DFT results

| Crystal | Space group | Case | experiment | Method | Remark | Result |
|---|---|---|---|---|---|---|
| wurtsalt ZnZrN2 | - | - | - | HSE06 hybrid DFT | - | ΔH_f -1.02 eV atom⁻¹ |
| CaNiSi3 | I4mm | - | - | r2SCAN meta-GGA | - | DOS near E_F (about ±0.4 eV) 0.264 states/eV per atom |
| titanium manganese oxide TiMn2O6 | P-31m | - | - | r2SCAN meta-GGA | not the ground state | cell volume per atom 9.5 Å³/atom |
| Ca2CdSbBi | Cmc2_1 | (100) face, 9.3 Å film | - | HSE06 hybrid DFT | - | ionization potential (IP) 4.13 eV |
| SnIn2GeP4 | Fmm2 | neutral In-on-Sn antisite, 32-atom cell, from the pure elements | - | HSE06 hybrid DFT | doubtful: it includes the strain energy of another functional's geometry | formation enthalpy -0.37 eV |
| silver cobalt chloride AgCoCl3 | Cmc2_1 | nanosheet, 1 layer | - | HISS | not the ground state | CBM depth below vacuum 3.72 eV |
| La-In-Al compound LaInAl | Pnma | Tl substituting for In, 25% Tl | - | vdW-DF-cx | - | DOS near E_F (about ±0.4 eV) 0.685 states/eV per atom |
| Zn5S2Te3 | I-4m2 | (100) face, 4.1 Å film | - | DFT (PBEsol) | - | CBM depth below vacuum 3.46 eV |
| Sr-Mg-Pt-Sn compound Sr2MgPt2Sn3 | Cm | (010) face, 4.4 Å film | - | DFT (PBEsol) | - | DOS near E_F (about ±0.2 eV) 0.573 states/eV per atom |
| yttrium indium tin carbide Y4InSnC2 | P-6m2 | (11-20) face, 7.1 Å film | - | r2SCAN meta-GGA | - | mean nearest-neighbour distance 2.465 Å; z_max − z_min of the slab's atomic positions 5.399 Å; shortest interatomic distance 2.269 Å |
| Nb-Ru-Cu compound Nb3Ru4Cu | I4/mmm | neutral Nb vacancy defect (8-fold site), 32-atom cell | - | r2SCAN meta-GGA | - | DOS near E_F (about ±0.4 eV) 0.517 states/eV per atom |
| Co-Al compound CoAl3 | P-3m1 | (11-20) face, 8.4 Å film | - | r2SCAN meta-GGA | - | workfunction 4.06 eV |
| Li8TeSe3O16 | P2 | - | - | DFT (PBEsol) | - | ρ 3.988 g/cm^3; mean nearest-neighbour distance 1.842 Å; unit-cell edge length a 5.917 Å; b-axis lattice constant 5.930 Å; c lattice constant 8.023 Å; conventional unit-cell parameter β 90.59 ° |
| Ga6As5Sb | Pmm2 | neutral Ga self-interstitial, 24-atom cell, from the pure elements | - | r2SCAN meta-GGA | doubtful | formation enthalpy 2.85 eV |
| francium selenide Fr2Se | Fm-3m | (110) face, 14.9 Å film | - | DFT (PBEsol) | - | CBM depth below vacuum 1.94 eV |
| GeSiC | I-4m2 | (100) face, 8.3 Å film | - | HSE06 hybrid DFT | - | workfunction 4.53 eV |
| Cr3Si-type V3Ni | - | - | a = 4.712 Å (Cr3Si type (A15)) | r2SCAN meta-GGA | - | unit-cell edge length a 4.635 Å; ρ 7.053 g/cm^3; mean nearest-neighbour distance 2.386 Å; average bond length from V to its 14 closest atoms 2.694 Å |
| Ta-Nb-Mo compound TaNb2Mo5 | I4/mmm | (100) face, 9.0 Å film | - | HSE06 hybrid DFT | - | DOS near E_F (about ±0.2 eV) 0.601 states/eV per atom |
| ε-FeSi | P2_13 | Na substituting for Fe, 1 in 16 | - | MACE-MPA-0 (machine-learned potential) | - | substitution energy E_sub 3.66 eV |
| magnesium cadmium sulfide MgCd2S3 | P3m1 | Bi substituting for S (site 1 of 6), 1 in 18 | - | r2SCAN meta-GGA | - | total spin magnetic moment of the cell 1 μ_B; largest on-site spin moment 0.342 μ_B |
| niobium molybdenum selenide Nb2MoSe6 | P-1 | - | - | SCAN+rVV10 | - | DOS near E_F (about ±0.4 eV) 0.331 states/eV per atom |
| Ru-Ir compound RuIr7 | Fm-3m | Pt substituting for Ir (next to 12 Ir), 1 in 28 | - | r²SCAN+rVV10 | - | substitution energy E_sub 0.24 eV |
| In3Al2Ga2P2As5 | Cm | - | - | r2SCAN meta-GGA | - | electron effective mass 0.08 m_e |
| antifluorite K2IrBr6 | - | neutral K self-interstitial, 36-atom cell, from the pure elements | - | DFT (PBEsol) | - | formation enthalpy -2.49 eV |
| SnGe4S2Te3 | Cm | neutral Te vacancy defect (site 3 of 3), 30-atom cell, from the pure elements | - | MS0 | doubtful: it includes the strain energy of another functional's geometry | formation enthalpy 1.97 eV |
| Sr-La compound SrLa7 | Immm | - | - | r2SCAN meta-GGA | - | ΔH_f 0.04 eV atom⁻¹ |
| RbK2OsO4 | I-4m2 | (100) surface, 6.3 Å film | - | LDA+SOC | - | magnetization M 0.12 μ_B/atom |
| palladium tin telluride Pd6Sn2Te | P-62m | Pb substituting for Pd (13-fold site), 1 in 18 | - | DFT (PBEsol) | doubtful | substitution energy E_sub 1.80 eV |
| indium gallium telluride InGa2Te3 | Cm | nanosheet, 2 layers | - | r²SCAN+D3(BJ) | - | CBM depth below vacuum 3.61 eV |
| Fe-Pd compound FePd4 | I4/m | - | - | MACE-MPA-0 (machine-learned potential) | - | c44 94.99 GPa; Poisson's ratio (Voigt–Reuss–Hill average) 0.343; polycrystalline longitudinal elastic wave velocity v_l 4.769 km s⁻¹; speed of sound (shear waves, polycrystal) 2.332 km s⁻¹; θ_D from elastic constants 317.0 K |
| Sr-Mg-Ag compound SrMgAg | P4/nmm | (100) face, 9.1 Å film | - | HSE06 hybrid DFT | - | DOS near E_F (about ±0.2 eV) 0.456 states/eV per atom |
| Y-Au-Al-Sn compound Y2Au3Al4Sn | P-4m2 | neutral Al antisite on the Y site, 40-atom cell | - | DFT-LDA | - | DOS near E_F (about ±0.4 eV) 0.327 states/eV per atom |